Within PET-OMat-S (machine-learned potential), a neutral Zr-on-Al antisite in Zr2AlC MAX phase [P63/mmc] (32-atom cell, from the pure elements) is found to have a formation enthalpy of 1.02 eV.
A neutral Ga-site vacancy (8-fold site) in rhombohedral Li4PtPdGa2 [R3m, no. 160] (32-atom host supercell, chemical potentials taken from the elemental phases) was studied in LDA (remark: doubtful: it includes the strain energy of another functional's geometry), where its formation enthalpy equals 2.21 eV.